Computed values

Compound	Case	Functional	Remark	Electron-impact ionization rate constant (Maxwellian EEDF, Te = 2 eV) [m³/s]	Electron-impact ionization rate constant (Maxwellian EEDF, Te = 3 eV) [m³/s]	Electron-impact ionization rate constant (Maxwellian EEDF, Te = 5 eV) [m³/s]	Electron-impact ionization rate constant (Maxwellian EEDF, Te = 10 eV) [m³/s]
gaseous GeH2Me2	name: dimethylgermane	binary-encounter-Bethe (BEB) theory on Hartree-Fock orbitals with an ωB97M-V threshold	not checked against measurements	1.9e-16	1.8e-15	1.3e-14	7e-14
gaseous NiOF	name: fluorooxonickel	binary-encounter-Bethe (BEB) theory on Hartree-Fock orbitals with an ωB97M-V threshold	not checked against measurements; its ionization threshold is unsure; Hartree-Fock's electronic state may differ from DFT's	2.2e-17	2.9e-16	2.9e-15	2.1e-14
gaseous Hf(SH)4	name: tetrakis(sulfanyl)hafnium	binary-encounter-Bethe (BEB) theory on Hartree-Fock orbitals with an ωB97M-V threshold	not checked against measurements; Hartree-Fock's electronic state may differ from DFT's	6.2e-16	5.1e-15	3.2e-14	1.5e-13
gaseous SH(NMe2)	name: (dimethylamido)hydridosulfur	binary-encounter-Bethe (BEB) theory on Hartree-Fock orbitals with an ωB97M-V threshold	not checked against measurements	3.8e-16	2.7e-15	1.6e-14	8.1e-14
gaseous InBr3(thf)	name: tribromo(tetrahydrofuran)indium	binary-encounter-Bethe (BEB) theory on Hartree-Fock orbitals with an ωB97M-V threshold	not checked against measurements	7.3e-16	6e-15	3.8e-14	1.9e-13
gaseous Ta(OMe)2	name: dimethoxotantalum	binary-encounter-Bethe (BEB) theory on Hartree-Fock orbitals with an ωB97M-V threshold	not checked against measurements; Hartree-Fock's electronic state may differ from DFT's; a ground state's spin is unsure	1.2e-15	6.1e-15	2.7e-14	1.1e-13
gaseous NbOCl3	name: trichlorooxoniobium	binary-encounter-Bethe (BEB) theory on Hartree-Fock orbitals with an ωB97M-V threshold	not checked against measurements; Hartree-Fock's electronic state may differ from DFT's	1.1e-16	1.4e-15	1.3e-14	7.9e-14
gaseous Ba(OH)	name: hydroxobarium	binary-encounter-Bethe (BEB) theory on Hartree-Fock orbitals with an ωB97M-V threshold	not checked against measurements; too low, as an outer core shell is left out	1e-14	2.7e-14	6.3e-14	1.4e-13
gaseous InF2I	name: difluoroiodoindium	binary-encounter-Bethe (BEB) theory on Hartree-Fock orbitals with an ωB97M-V threshold	not checked against measurements	2.1e-16	1.8e-15	1.2e-14	6.3e-14
gaseous HfCp2(NH2)2	name: diamidobis(cyclopentadienyl)hafnium	binary-encounter-Bethe (BEB) theory on Hartree-Fock orbitals with an ωB97M-V threshold	not checked against measurements; Hartree-Fock's electronic state may differ from DFT's	1.5e-15	9.1e-15	4.9e-14	2.3e-13
gaseous TeF2	name: tellurium difluoride	binary-encounter-Bethe (BEB) theory on Hartree-Fock orbitals with an ωB97M-V threshold	not checked against measurements	2.3e-16	1.5e-15	8.3e-15	4e-14
gaseous C3F3	name: trifluoropropargyl radical	binary-encounter-Bethe (BEB) theory on Hartree-Fock orbitals with an ωB97M-V threshold	not checked against measurements	1.1e-16	8.6e-16	5.9e-15	3.6e-14
gaseous CFCl	name: chlorofluoromethylene	binary-encounter-Bethe (BEB) theory on Hartree-Fock orbitals with an ωB97M-V threshold	not checked against measurements	7.4e-17	7.3e-16	5.5e-15	3.2e-14
gaseous Si(NMe2)	name: (dimethylamido)silicon	binary-encounter-Bethe (BEB) theory on Hartree-Fock orbitals with an ωB97M-V threshold	not checked against measurements	1.4e-15	6.2e-15	2.6e-14	1e-13
gaseous MnMe2	name: dimethylmanganese	binary-encounter-Bethe (BEB) theory on Hartree-Fock orbitals with an ωB97M-V threshold	not checked against measurements; its ionization threshold is unsure; Hartree-Fock's electronic state may differ from DFT's	3.2e-16	2.4e-15	1.5e-14	7.2e-14
gaseous V(NH2)4	name: tetraamidovanadium	binary-encounter-Bethe (BEB) theory on Hartree-Fock orbitals with an ωB97M-V threshold	not checked against measurements; its ionization threshold is unsure; Hartree-Fock's electronic state may differ from DFT's	6.4e-16	3.9e-15	2.1e-14	1e-13
gaseous Ir(CO)(PF3)	name: carbonyl(trifluorophosphine)iridium	binary-encounter-Bethe (BEB) theory on Hartree-Fock orbitals with an ωB97M-V threshold	not checked against measurements; Hartree-Fock's electronic state may differ from DFT's	4.2e-16	2.9e-15	1.7e-14	8.4e-14
gaseous Si(OH)2(OEt)	name: ethoxodihydroxosilicon	binary-encounter-Bethe (BEB) theory on Hartree-Fock orbitals with an ωB97M-V threshold	not checked against measurements	3.3e-16	2.2e-15	1.4e-14	7.6e-14
gaseous Hf(OMe)	name: methoxohafnium	binary-encounter-Bethe (BEB) theory on Hartree-Fock orbitals with an ωB97M-V threshold	not checked against measurements; its ionization threshold is unsure; Hartree-Fock's electronic state may differ from DFT's	2.5e-15	1e-14	3.5e-14	1.1e-13
gaseous BH(NMe3)	name: hydrido(trimethylamine)boron	binary-encounter-Bethe (BEB) theory on Hartree-Fock orbitals with an ωB97M-V threshold	not checked against measurements; a ground state's spin is unsure	2.2e-15	8.4e-15	3.1e-14	1.2e-13
gaseous NiCpH	name: (cyclopentadienyl)hydridonickel	binary-encounter-Bethe (BEB) theory on Hartree-Fock orbitals with an ωB97M-V threshold	not checked against measurements; its ionization threshold is unsure; Hartree-Fock's electronic state may differ from DFT's	5.7e-16	3.7e-15	2e-14	9.6e-14
gaseous MoCl2(NH2)	name: amidodichloromolybdenum	binary-encounter-Bethe (BEB) theory on Hartree-Fock orbitals with an ωB97M-V threshold	not checked against measurements; Hartree-Fock's electronic state may differ from DFT's	3e-16	2.6e-15	1.7e-14	9.2e-14
gaseous (SiCl3)2O	name: hexachlorodisiloxane	binary-encounter-Bethe (BEB) theory on Hartree-Fock orbitals with an ωB97M-V threshold	not checked against measurements	2.2e-16	2.7e-15	2.3e-14	1.4e-13
gaseous Si(SiMe3)F2	name: difluoro(trimethylsilyl)silicon	binary-encounter-Bethe (BEB) theory on Hartree-Fock orbitals with an ωB97M-V threshold	not checked against measurements	4.9e-16	3.1e-15	1.9e-14	1e-13